[M06-SX] BaIrPtO6 (space group P312), +1% biaxial strain in the (0001) plane, other dimensions held: net magnetization = 0.3 μ_B/atom
[BEEF-vdW] Co2Pd8Ga (space group No. 12): net magnetization = 0.5 μ_B/atom
[DFT (PBEsol)] IrCo2Ni8 (space group No. 12), -3% uniaxial strain along [010]: net magnetization = 0.8 μ_B/atom
[optPBE-vdW] Mn2Co3Al (space group No. 65): net magnetization = 1.3 μ_B/atom
[r2SCAN meta-GGA] FeCoPd4Si10 (space group No. 12): net magnetization = 0.1 μ_B/atom
[DFT-LDA] VPd6In (space group No. 123): net magnetization = 0.0 μ_B/atom
[r²SCAN+rVV10] FrRbMnF5 (space group No. 47): net magnetization = 0.0 μ_B/atom
[HSE06 hybrid DFT] Mn4Co5 (space group No. 139): net magnetization = 2.7 μ_B/atom
[r2SCAN meta-GGA] Co3CuNi4 (space group No. 8), -1.5% biaxial strain in the (001) plane: net magnetization = 1.0 μ_B/atom
[r2SCAN meta-GGA] Fe4Ni3 (space group No. 139), -3.6% uniaxial strain along [001]: net magnetization = 1.9 μ_B/atom
[optPBE-vdW] YCrFeCoC (space group No. 47), -1.5% biaxial strain in the (001) plane: net magnetization = 0.3 μ_B/atom
[DFT (PBEsol)] Ba2GdNbO6 (space group Fm-3m): net magnetization = 0.7 μ_B/atom
[HSE06 hybrid DFT] Sc6Ru4FeCo (space group P4/mmm), +2% uniaxial strain along [100]: net magnetization = 0.3 μ_B/atom
[DFT (PBEsol)] Fe3Co4Ge (space group P4/mmm): net magnetization = 1.8 μ_B/atom
[r²SCAN-L] Re4Fe2PtPd3 (space group P4mm), on the lattice of Re4Fe2PtNi3: net magnetization = 0.4 μ_B/atom
[DFT-LDA] Sc2Ni9Ga (space group No. 123): net magnetization = 0.1 μ_B/atom